compound & space group & case & method & remark & result \\
\hline
Al2NP & P-4m2 & C(N), 1 out of 8 & PBEsol & - & near-Fermi-level density of states (DOS, window half-width ≈ 0.4 eV) 0.201 states/eV per atom \\
Hf5Ti3C8 & P1 & neutral V(C) (site 7 of 8), 48-atom supercell & r2SCAN & - & near-Fermi-level density of states (DOS, window half-width ≈ 0.4 eV) 0.170 states/eV per atom \\
La2TiIr4Ge3 & C222 & Mn(Ir) (site 1 of 3), 1 out of 12 & HSE06 & - & near-Fermi-level density of states (DOS, window half-width ≈ 0.4 eV) 0.508 states/eV per atom; spin polarization around the Fermi energy -1.57 %; total magnetic moment per cell 3.451 Bohr magnetons; maximum spin magnetic moment on a single atom 4.078 Bohr magnetons \\
LaPtAlSi2 & I4mm & neutral V(La), 45-atom supercell & PBEsol & - & near-Fermi-level density of states (DOS, window half-width ≈ 0.4 eV) 0.330 states/eV per atom \\
In3BiTe4 & Pmmn & Mg(In) (site 2 of 2), 1 out of 12 & LDA & - & near-Fermi-level density of states (DOS, window half-width ≈ 0.4 eV) 0.427 states/eV per atom \\
Zr6RhAl2 & P-62m & Hg substituting for Al, 1 in 6 & mBEEF & - & near-Fermi-level density of states (DOS, window half-width ≈ 0.4 eV) 1.036 states/eV per atom \\
CaRhCu4 & F-43m & Ag(Cu), 1 out of 16 & LDA & - & near-Fermi-level density of states (DOS, window half-width ≈ 0.4 eV) 0.412 states/eV per atom \\
YAgAl2 & C2/m & neutral V(Y) (16-fold site), 36-atom supercell & r2SCAN+rVV10 & - & near-Fermi-level density of states (DOS, window half-width ≈ 0.4 eV) 0.455 states/eV per atom \\
Pt3Ni3Ge2Si4 & Pmm2 & Al(Si) (site 3 of 4), 1 out of 16 & BEEF-vdW & - & near-Fermi-level density of states (DOS, window half-width ≈ 0.4 eV) 0.275 states/eV per atom \\
NbCo2Ga & Fm-3m & - & PBEsol & - & near-Fermi-level density of states (DOS, window half-width ≈ 0.4 eV) 0.525 states/eV per atom; spin polarization around the Fermi energy 7.54 %; maximum spin magnetic moment on a single atom 0.986 Bohr magnetons; magnetocrystalline anisotropy energy (positive for an easy axis) 0.000 meV atom⁻¹; E_MCA/V (easy axis positive) 0.000 MJ/m³; orbital moment m_orb of the most strongly magnetic element 0.035 Bohr magnetons \\
Mg2Rh2Al & P4/mbm & - & r2SCAN & - & near-Fermi-level density of states (DOS, window half-width ≈ 0.4 eV) 0.257 states/eV per atom \\
TiB2 & P-3m1 & Mn(Ti), 1 out of 18 & HISS & - & near-Fermi-level density of states (DOS, window half-width ≈ 0.4 eV) 0.088 states/eV per atom; spin polarization around the Fermi energy 14.08 %; total magnetic moment per cell 4.018 Bohr magnetons; maximum spin magnetic moment on a single atom 3.822 Bohr magnetons \\
TiMoPd6 & Pmm2 & - & HSE06 & - & near-Fermi-level density of states (DOS, window half-width ≈ 0.4 eV) 0.494 states/eV per atom \\
SnSi3CGe3 & Pmm2 & N(C), 1 out of 4 & r2SCAN & - & near-Fermi-level density of states (DOS, window half-width ≈ 0.4 eV) 0.146 states/eV per atom \\
TaTi2Sn2Se10 & P3m1 & - & HSE03 & - & near-Fermi-level density of states (DOS, window half-width ≈ 0.4 eV) 0.231 states/eV per atom \\
In5Ga2Sb7 & F222 & Cd substituting for In (site 2 of 3), 10% Cd & MS1 & doubtful: the cells may differ in a second way, such as a distortion that only some of them made, so their differences needn't come from the stated change & near-Fermi-level density of states (DOS, window half-width ≈ 0.4 eV) 0.425 states/eV per atom \\
Ti2PS2 & R-3m & vanadium-on-Ti substitution, 1 out of 14 & rVV10 & - & near-Fermi-level density of states (DOS, window half-width ≈ 0.4 eV) 0.508 states/eV per atom; spin polarization around the Fermi energy 2.01 %; total magnetic moment per cell 0.837 Bohr magnetons; maximum spin magnetic moment on a single atom 0.955 Bohr magnetons \\
Sr2Pd4GeAs3 & P-4m2 & neutral V(Pd) (site 1 of 3), 30-atom supercell & r2SCAN & - & near-Fermi-level density of states (DOS, window half-width ≈ 0.4 eV) 0.504 states/eV per atom \\
infinite-layer CaCuO2 & - & W(Ca), 1 out of 8 & r2SCAN & - & near-Fermi-level density of states (DOS, window half-width ≈ 0.4 eV) 0.303 states/eV per atom \\
MnFeCo6Ga4 & I4/mmm & - & PBEsol & - & near-Fermi-level density of states (DOS, window half-width ≈ 0.4 eV) 0.573 states/eV per atom; spin polarization around the Fermi energy 19.12 %; maximum spin magnetic moment on a single atom 2.888 Bohr magnetons; magnetocrystalline anisotropy energy (positive for an easy axis) 0.034 meV atom⁻¹; E_MCA/V (easy axis positive) 0.477 MJ/m³; orbital moment m_orb of the most strongly magnetic element 0.011 Bohr magnetons \\
Mg2RhAl4Ge2 & C2/m & neutral V(Ge), 36-atom supercell & MS-PBEl & - & near-Fermi-level density of states (DOS, window half-width ≈ 0.4 eV) 0.262 states/eV per atom \\
NbWTi2O8 & Cmm2 & neutral Nb(Ti) (site 2 of 2), 24-atom supercell & r2SCAN-L & - & near-Fermi-level density of states (DOS, window half-width ≈ 0.4 eV) 0.403 states/eV per atom \\
Ca2InGa3Al4 & P-4m2 & neutral V(Ga) (4-fold site), 40-atom supercell & PBEsol & - & near-Fermi-level density of states (DOS, window half-width ≈ 0.4 eV) 0.301 states/eV per atom \\
HfZrTi2N4 & R-3m & neutral N vacancy (next to 3 Ti and 3 Zr), 32-atom cell & r2SCAN & - & near-Fermi-level density of states (DOS, window half-width ≈ 0.4 eV) 0.392 states/eV per atom \\
Fe2CoPd & P4/mmm & - & r2SCAN & - & near-Fermi-level density of states (DOS, window half-width ≈ 0.4 eV) 0.563 states/eV per atom; spin polarization around the Fermi energy -58.14 %; maximum spin magnetic moment on a single atom 3.222 Bohr magnetons \\
Mg2InBi & P4/mmm & Sb(Bi), 1 out of 8 & PBEsol & - & near-Fermi-level density of states (DOS, window half-width ≈ 0.4 eV) 0.389 states/eV per atom \\
Cu2Sb2Se5 & - & neutral Se-on-Cu antisite in a sheet, 36-atom cell & HISS & - & near-Fermi-level density of states (DOS, window half-width ≈ 0.4 eV) 0.368 states/eV per atom \\
Sr3NiAl3Ge2 & P31m & neutral Al(i), 27-atom supercell & r2SCAN+SOC & - & near-Fermi-level density of states (DOS, window half-width ≈ 0.4 eV) 0.278 states/eV per atom \\
tetragonal Pt2Si & - & Cd(Si), 1 out of 8 & r2SCAN-L & doubtful: the cell's symmetry or starting geometry may have kept it from a lower structure & near-Fermi-level density of states (DOS, window half-width ≈ 0.4 eV) 0.371 states/eV per atom \\
Si3GeSn2 & P3m1 & - & PBEsol & - & near-Fermi-level density of states (DOS, window half-width ≈ 0.4 eV) 0.194 states/eV per atom \\
Sc6Zr3SO2 & C2/m & - & LDA & - & near-Fermi-level density of states (DOS, window half-width ≈ 0.4 eV) 0.998 states/eV per atom \\
CaAg2Si2 & I4/mmm & neutral O(i), 25-atom supercell & HSE06 & - & near-Fermi-level density of states (DOS, window half-width ≈ 0.4 eV) 0.251 states/eV per atom \\